| formula | space group | case | theory | remark | result |
|---|---|---|---|---|---|
| FeB-type HfSi(0 0 1) surface | Pnma, no. 62 | d_slab = 10.5 Å | DFT (PBE) | - | density of states within about 0.2 eV of the Fermi level 0.623 states/eV per atom |
| WC-type NbN(11-20) surface | - | d_slab = 5.9 Å | revPBE | - | density of states within about 0.2 eV of the Fermi level 0.640 states/eV per atom |
| TiHfCN | P4/mmm | (110) surface, 4.5 Å film | DFT-LDA | - | density of states within about 0.2 eV of the Fermi level 0.318 states/eV per atom |
| Ti2CTe2 | I4/mmm | sheet, 2 layers | DFT-LDA | - | density of states within about 0.2 eV of the Fermi level 1.035 states/eV per atom |
| Mo2HfSi6(0 0 1) surface | C222, no. 21 | d_slab = 19.5 Å | optB88-vdW | - | density of states within about 0.2 eV of the Fermi level 0.358 states/eV per atom |
| SnNb3(1 1 1) surface | Pm-3m, no. 221 | d_slab = 4.8 Å | DFT (PBE) | doubtful: the k-mesh, or the interpolation on it, may be too coarse | density of states within about 0.2 eV of the Fermi level 1.170 states/eV per atom |
| rock-salt LaAs | Fm-3m, no. 225 | - | DFT (PBEsol) | doubtful | density of states within about 0.2 eV of the Fermi level 0.100 states/eV per atom |
| CuAlH4 | Cmmm | (100) surface, 8.8 Å film | DFT (PBE) | - | density of states within about 0.2 eV of the Fermi level 0.101 states/eV per atom |
| PtHfGe2(1 0 0) surface | Pmn21, no. 31 | d_slab = 7.7 Å | DFT (PBE) | - | density of states within about 0.2 eV of the Fermi level 0.671 states/eV per atom |
| Zr2GaBi | Amm2 | - | DFT (PBEsol) | - | density of states within about 0.2 eV of the Fermi level 0.368 states/eV per atom; mean Fermi velocity 3.654 10⁵ m/s |
| Ag3Ni2 | - | (100)-oriented film, ≈8-Å-thick layer | DFT (PBE) | doubtful | density of states within about 0.2 eV of the Fermi level 0.884 states/eV per atom; spin polarisation near the Fermi level -26.33 % |
| PdCo2 | P-3m1, no. 164 | - | RPBE | - | density of states within about 0.2 eV of the Fermi level 0.877 states/eV per atom; mean Fermi velocity 3.651 10⁵ m/s; spin polarisation near the Fermi level -63.71 %; largest spin moment on one atom 1.806 μB |